{"formula": "Bi₂VSbO₈", "sg": "I4̄", "case": "at 5 GPa", "xc": "DFT (r2SCAN)", "cell volume per atom [Å^3/atom]": 12.8}
{"formula": "MnHfF₆", "sg": "R3̄", "xc": "r²SCAN+rVV10", "remark": "doubtful: it relaxed to a cell whose proportions differ from the given one's by over 8%", "highest spin moment of any atom [μ_B]": 4.434}
{"formula": "K₂Li₄BiAs", "sg": "Pmm2", "xc": "rSCAN", "directionally averaged hole effective mass (harmonic mean) [m₀]": 0.284}
{"formula": "Zr₃FeZn₂", "sg": "P4/mmm", "xc": "DFT (LDA)", "D(E) averaged from about 0.2 eV below to about 0.2 eV above E_F [states/eV per atom]": 0.601, "spin polarization around the Fermi energy [%]": 14.84, "highest spin moment of any atom [μ_B]": 0.774}
{"formula": "Ti8CO", "sg": "Fm-3m", "xc": "DFT (r2SCAN)", "heat of formation [eV atom⁻¹]": -0.80}
{"formula": "BaHfF6", "sg": "R-3m", "xc": "LDA (VWN)", "theoretical minimum direct energy gap [eV]": 6.806}
{"formula": "Sc₃SbSe₂Te₄", "sg": "R3m", "xc": "HSE06+D3(BJ)", "theoretical minimum direct energy gap [eV]": 1.034, "directionally averaged hole effective mass (harmonic mean) [m₀]": 0.490}
{"formula": "NbMo5", "sg": "P2/m", "xc": "DFT (PBEsol)", "cell volume per atom [Å^3/atom]": 15.6}
{"formula": "ordered Zr₀.₅Ti₂.₅O", "sg": "Imm2", "xc": "SevenNet-l3i5 (machine-learned potential)", "remark": "doubtful: the cell and its end members may not have kept one structure", "ΔE_mix vs. R3̄c Zr₃O and R3̄c Ti₃O [meV/atom]": 15.23}
{"formula": "BaMg2AuAg", "sg": "Fmm2", "xc": "LDA (VWN)", "D(E) averaged from about 0.4 eV below to about 0.4 eV above E_F [states/eV per atom]": 0.528}
{"formula": "ordered Ag₂Si₀.₅Ge₀.₅Te₃", "sg": "Cm", "xc": "SevenNet-l3i5 (machine-learned potential)", "cell volume per atom [Å^3/atom]": 31.8}
{"formula": "Sr₂WO₅", "sg": "C2/c", "xc": "DFT (PBEsol)", "average electronic part of the relative permittivity": 4.522, "long-wavelength refractive index n_∞ averaged over polarisation directions": 2.127}
{"formula": "KAlSeTe", "sg": "I2₁2₁2₁", "case": "uniaxial [010] strain of +3.6%, laterally clamped", "xc": "DD-r²SCANH", "theoretical electronic band gap [eV]": 3.99}
{"formula": "Cd2GeSiAs4", "sg": "I-4", "case": "at 6 GPa", "xc": "DFT (r2SCAN)", "cell volume per atom [Å^3/atom]": 22.8}
{"formula": "Eu₂Ag₂Al", "sg": "Immm", "xc": "DFT (PBEsol)", "aggregate shear-wave velocity V_S [km s⁻¹]": 1.715, "θ_D from the mean sound velocity [K]": 198.0}
{"formula": "zirconium(IV) nitride (Zr₃N₄)", "sg": "R3̄m", "case": "-0.8% equibiaxial strain in (0001)", "xc": "DFT (r2SCAN)", "remark": "without LO-TO splitting", "maximum zone-center phonon frequency (no LO-TO splitting) [1/cm]": 698}
{"formula": "KAgF₂", "sg": "R3̄m", "xc": "DFT (PBEsol)", "cell volume per atom [Å^3/atom]": 21.3}
{"formula": "RbCl₂F", "sg": "P4/mmm", "xc": "DD-r²SCANH", "theoretical minimum direct energy gap [eV]": 5.892}
{"formula": "Ag2SiO3", "sg": "P21/c", "xc": "DFT (PBEsol)", "theoretical minimum direct energy gap [eV]": 0.503}
{"formula": "TaVW₂", "sg": "Imm2", "case": "cell parameters taken from TaNbW₂", "xc": "DFT (PBEsol)", "room-temperature resistivity [μΩ·cm]": 11.5}
{"formula": "normal spinel magnesium aluminate", "xc": "G0W0+BSE", "n(589 nm) with excitonic effects": 1.745, "measured": "refractive index 1.72 (spinel, visible light)"}
{"formula": "PtS2O8", "sg": "C2/m", "xc": "HSE06+D3", "mean S–neighbor distance (4 nearest neighbors) [Å]": 1.481}
{"formula": "ScTa2Ru3", "sg": "P4/mmm", "xc": "DFT (PBEsol)", "remark": "without LO-TO splitting", "maximum zone-center phonon frequency (no LO-TO splitting) [1/cm]": 272}
{"formula": "W₃Ta₂C₅", "sg": "P6̄m2", "xc": "DFT (r2SCAN)", "phonon-induced electrical resistivity parallel to the basal plane at 300 K [μΩ·cm]": 22.59, "phonon-limited resistivity along the c axis at 300 K [μΩ·cm]": 155.7, "electron-phonon coupling constant λ": 0.512, "electron mean free path at 300 K [nm]": 4.308}